β-Si3N4 (P63/m), Tc_Si, charge -2, spin 1/2, about C1 symmetry, nucleus: Tc with 5 N at 1.96 to 2.45 Å, part of the defect and with the most spin
functional: r2SCAN on HSE06 geometries
remark: transition-metal guests' couplings missed their lab check; the orbital term is left out, and may be large
isotropic ⁹⁹Tc hyperfine coupling a: -260 MHz
⁹⁹Tc dipolar hyperfine constant b (A∥ = a + 2b): -96.7 MHz